First-principles data

Crystal, Space group, System, Theory, Remark, Result
ZnSbP, "P3m1, trigonal", -, HSE06, -, calculated band gap Eg 0.00 eV
Y₂SnC (yttrium tin carbide), "P6₃/mmc, hexagonal", -, HSE06, -, D(E) averaged from about 0.2 eV below to about 0.2 eV above EF 0.271 states/eV per atom; VRH shear modulus G 58.72 GPa; Young's modulus E in the Hill approximation 143.1 GPa; elastic stiffness constant C11 164.7 GPa; elastic stiffness constant C12 49.12 GPa; elastic stiffness constant C13 38.35 GPa
NaAlSSe, "R3m, rhombohedral", -, PBEsol, -, theoretical density 3.471 g/cm³; average nearest-neighbour interatomic distance 2.581 angstrom; unit-cell parameter a 3.636 angstrom; c-axis length 20.18 angstrom; average Al-site bond length (6 nearest neighbors) 2.504 angstrom
VGaF₃ (vanadium gallium fluoride), "Pm-3m, cubic", "+2% biaxial strain in the (001) plane, other dimensions held", r2SCAN, -, largest atomic spin magnetic moment 2.386 μB; strain energy 6.766 meV atom⁻¹; mean in-plane stress σ∥ (positive = tensile) 3.679 GPa
ordered AgBr₀.₅I₀.₅, -, 2D form, PBEsol+D3(BJ)+U, doubtful, conduction band minimum below the vacuum level 4.30 eV
LiOsBr6, R-3m, at 1 GPa, PET-OMat-S (machine-learned potential), -, mean atomic volume 33.5 A^3/atom
Ca2BiTaO6, C2/m, -, MACE-MPA-0 (machine-learned potential), -, mean atomic volume 14.4 A^3/atom
indium antimonide, "Pmna, orthorhombic", -1.5% uniaxial strain along [001], PBEsol, -, "D(E) averaged from about 0.4 eV below to about 0.4 eV above EF 0.502 states/eV per atom; σ (uniaxial, tension positive) -1.237 GPa"
ZnPb₄SeTe₄, "Imm2, orthorhombic", on the lattice of ZnHg4SeTe4, r2SCAN, -, average nearest-neighbour interatomic distance 2.723 angstrom; average Pb-site bond length (4 nearest neighbors) 2.853 angstrom
PdNbSe, P213, on the lattice of PdSbSe, r2SCAN, -, average nearest-neighbour interatomic distance 2.637 angstrom; average Nb-site bond length (4 nearest neighbors) 2.640 angstrom
RbMg₄P₃ (rubidium magnesium phosphide), "R-3m, rhombohedral", -, PBEsol, -, directionally averaged hole effective mass (harmonic mean) 0.401 m0
lanthanum tantalate, "Pbca, orthorhombic", +1.2% biaxial strain in the (001) plane, HSE06, -, longest Ta bond length in the first coordination shell 2.089 angstrom; strain perpendicular to the (001) plane -1.248 %